Simulation summary

crystal; case; method; remark; result
non-crystalline In-Ga oxide of metal composition In:Ga = 3:1; "In atom (bonded to 6 O; 2.93 Å from the defect) at interstitial H (charge +1; as a hydroxyl; nearest metals In at 2.4 Å, In at 2.4 Å, In at 2.8 Å, In at 2.9 Å and In at 2.9 Å)"; r2SCAN meta-GGA; "such values missed their lab check, which had only other elements; a learned potential made the glass"; "quadrupole coupling C_Q of ¹¹⁵In 148 MHz; field-gradient asymmetry η 0.38"
non-crystalline In-Zn oxide of metal composition In:Zn = 5:1; In atom (bonded to 5 O at 2.06 to 2.21 Å) (the higher in coupling of 2 such), defect-free, quenched sample 6; LAK on r2SCAN geometries; "such values missed their lab check, which had only other elements; a learned potential made the glass"; quadrupole coupling C_Q of ¹¹⁵In 331 MHz
amorphous In₂O₃; "In atom (bonded to 5 O; 3.99 Å from the defect) at interstitial H (charge +1; as a hydroxyl; nearest metals In at 2.4 Å, In at 2.7 Å, In at 2.7 Å, In at 2.8 Å and In at 2.8 Å)"; HSE06 on r2SCAN geometries; "such values missed their lab check, which had only other elements; a learned potential made the glass"; quadrupole coupling C_Q of ¹¹⁵In -166 MHz
amorphous In-Ga oxide (In:Ga = 2:1); "In atom (bonded to 5 O; 3.58 Å from the defect) at interstitial H (charge -1; as a hydroxyl; nearest metals Ga at 2.3 Å, Ga at 2.4 Å, In at 2.6 Å, In at 2.8 Å and Ga at 3.0 Å)"; r2SCAN meta-GGA; "such values missed their lab check, which had only other elements; a learned potential made the glass; it may ionize in a larger cell; metals trap two of the electrons, and in HSE06 such forms are almost never as stable as charge +1; includes a lasting rearrangement of the glass"; "quadrupole coupling C_Q of ¹¹⁵In 290 MHz; field-gradient asymmetry η 0.54"
amorphous In-Ga-Zn oxide (In:Ga:Zn = 2:1:2); In atom (bonded to 4 O at 2.04 to 2.15 Å), defect-free, quenched sample 7; LAK on r2SCAN geometries; "such values missed their lab check, which had only other elements; a learned potential made the glass"; quadrupole coupling C_Q of ¹¹⁵In 256 MHz
amorphous indium gallium zinc oxide with an atomic ratio of In:Ga:Zn = 3:1:1; "In atom (bonded to 6 O; 3.73 Å from the defect) at an O vacancy holding one H (charge +1; as H on metal; the missing O was bonded to 4 In; nearest metals In at 2.1 Å, In at 2.2 Å, In at 2.6 Å, In at 2.6 Å and In at 3.7 Å)"; LAK on r2SCAN geometries; "such values missed their lab check, which had only other elements; a learned potential made the glass"; quadrupole coupling C_Q of ¹¹⁵In 160 MHz
non-crystalline In-Ga oxide of metal composition In:Ga = 1:5; "In atom (bonded to 5 O; 3.21 Å from the defect) at an O vacancy with one H 2.2 Å away (charge -1; as H on metal; the missing O was bonded to 3 Ga; the metals nearest to the vacant site are Ga at 1.5 Å, Ga at 1.6 Å, Ga at 2.2 Å, In at 3.2 Å and Ga at 3.4 Å)"; r2SCAN meta-GGA; "such values missed their lab check, which had only other elements; a learned potential made the glass; metals trap two of the electrons, and in HSE06 such forms are almost never as stable as charge +1; the sign means little, as η is near 1"; "quadrupole coupling C_Q of ¹¹⁵In -271 MHz; field-gradient asymmetry η 0.90"
amorphous In-Ga-Zn oxide (In:Ga:Zn = 4:1:1); In atom (bonded to 5 O at 2.10 to 2.18 Å), defect-free, quenched sample 5; r2SCAN with semicore states; "such values missed their lab check, which had only other elements; a learned potential made the glass"; quadrupole coupling C_Q of ¹¹⁵In -187 MHz